## Ru(chd)(CO)<sub>3</sub>* → Ru(cyclo[CH<sub>2</sub>CHCHCHCHCH])(CO)<sub>3</sub>* + H* step on Ru(10-15) with 5.9 CO per 100 Å² preadsorbed, 1.69 nm² cell, chd: 1,3-cyclohexadiene
harmonic transition-state theory on rev-vdW-DF2 results
remark: this method missed its lab check on clean surfaces' barriers; the barrier may be far too high, as the path may not begin at the reactant's lowest pose; any barrier to entering the layer is left out
log10 of the reaction probability per collision from the gas (300 °C, if the layer doesn't block it): 0.0

## MoCl<sub>4</sub>* dissociation to MoCl<sub>3</sub>* + Cl* on Al/Mo(321) with 5.4 Al atoms/nm², cell cross-section 1.11 nm^2
harmonic transition-state theory on optB88-vdW//rev-vdW-DF2 results
remark: the same calculation in rev-vdW-DF2 missed its lab check on clean surfaces' barriers; may be too fast, as any rise to the separated fragments isn't counted
log10 of the reaction probability per collision from the gas (300 °C): 0.0

## reaction Rh(C2H4)2(acac)* → Rh(CH3C(O)CHC(CH2)O)(C2H4)2* + H* on Rh(111) precovered with 7.6 CO per nm², 1.57 nm² cell, acac: acetylacetonate
harmonic transition-state theory on rev-vdW-DF2 results
remark: this method missed its lab check on clean surfaces' barriers; any barrier to entering the layer is left out; may be too fast, as any rise to the separated fragments isn't counted
log10 of the reaction probability per collision from the gas (300 °C, if the layer doesn't block it): 0.0